First-principles data

one H atom adsorbed on clean p(2×2)-reconstructed Si(100) with asymmetric dimers | transition-state theory on PBEsol with r2SCAN+rVV10's prefactor (remark: the same calculation in r2SCAN+rVV10 missed its lab check on barriers; the search for paths was incomplete) | rate per path of hopping in the easiest direction (25 °C) 7.4e-13 s⁻¹ | rate per path of hopping in the easiest direction (100 °C) 8.9e-08 s⁻¹ | rate per path of hopping in the easiest direction (250 °C) 0.058 s⁻¹ | rate per path of hopping in the easiest direction (400 °C) 100 s⁻¹
hcp-Ti symmetric tilt GB, GB plane (10-14), tilt axis [1-210] | r2SCAN (remark: not checked against measurements; r2SCAN puts another bulk phase lower; may depend on the cell's size) | work of separation to the crystal's plain, relaxed faces 3.55 J/m²
gas-phase dissociative electron attachment e⁻ + BMeI → BMe + I⁻ | r2SCAN-D4//ωB97X-D3(BJ) (remark: not checked against measurements) | thermochemical threshold energy at 0 K -0.08 eV
isolated system of one neutral phosphorus atom and one neutral lanthanum atom, lowest-energy state found, with respect to the isolated atoms | scalar-relativistic Hartree-Fock (remark: not checked against measurements) | interaction energy (1.2 Å apart) 77.35 eV | interaction energy (1.3 Å apart) 52.01 eV | interaction energy (1.4 Å apart) 34.71 eV | interaction energy (1.5 Å apart) 22.94 eV | interaction energy (1.6 Å apart) 14.72 eV | interaction energy (1.8 Å apart) 5.501 eV
dissociative electron ionisation of isolated CrO2Cl(NH2) (products: CrO2Cl, NH2⁺, 2 e⁻) | B2GP-PLYP-D3(BJ)//ωB97X-D3(BJ) (remark: not checked against measurements; the double hybrid and the other functionals disagree; spin-contaminated) | thermochemical threshold energy at 0 K 17.18 eV
the reaction SiI2OH* → SiIOH* + I* on Ru/Si-terminated CsCl-type RuSi(110) | RPBE//rev-vdW-DF2 (remark: not checked against measurements) | reaction energy (each species adsorbed separately) -0.10 eV
2H-tungsten(IV) sulfide in No. 194, Cu substitutional on W (Cu_W) | HSE06 (remark: a lower state may be missing; this method missed its lab check on levels) | zero phonon line (hole capture at charge -2) 1.17 eV | relaxation energy (hole capture at charge -2) 0.05 eV | emission peak if radiative (hole capture at charge -2) 1.12 eV | emission width at 300 K (hole capture at charge -2) 0.12 eV
beta-gallium sesquioxide in No. 12, H in an interstitial position paired with a Li substitutional on Ga (H_i–Li_Ga), charge +1, at a 4-fold site of Ga, Cs symmetry, local vibrational mode: the highest of 2 found about its light atoms, mainly a stretch of O-H | r2SCAN (remark: further local modes may be missing) | anharmonic fundamental wavenumber (along this mode alone) 3484 cm-1 | anharmonic first-overtone wavenumber 6790 cm-1 | anharmonic fundamental wavenumber (with D in place of H) 2570 cm-1 | anharmonic H/D wavenumber ratio 1.356 | anharmonic change of the wavenumber (from the harmonic one) -4.7 %
dissociation of adsorbed CH3CHCH2 into adsorbed CH2CHCH2 and H on Co/Si-terminated CoSi(100) at a preadsorbed Si coverage of 15.4 nm⁻², surface cell area 1.17 nm² | RPBE//rev-vdW-DF2 (remark: not checked against measurements; the surface itself rearranges; the layer rearranges into a higher form than its reference, and a lower one may exist) | reaction energy (each species adsorbed separately) 0.19 eV
a free-standing (001) film of 6 cation layers cut from polar orthorhombic (Pca21) Hf0.5Zr0.5O2, polar axis c, Hf and Zr in alternate planes, 1×2 cell, with 2 × (OH⁻ added on the positive face and H⁺ added on the negative face), doped with 1 La for Hf and 1 interstitial H per 53 Å² cell, dopants in the middle layers | r2SCAN+rVV10 (remark: not checked against measurements; includes a lasting rearrangement of the host) | solution energy (taking up hexagonal La2O3 and H2O and giving off monoclinic HfO2) 0.038 eV per La
Cu(100) with Pt in a quarter of its top layer | RPBE (remark: the added element's arrangement is assumed) | work function 4.68 eV
HfRhGe in No. 62, at the r2SCAN equilibrium geometry, lattice constants ordered b < a < c | PBEsol | ballistic conductance per area (across the (111) plane) 0.457 ×10¹⁵ S/m²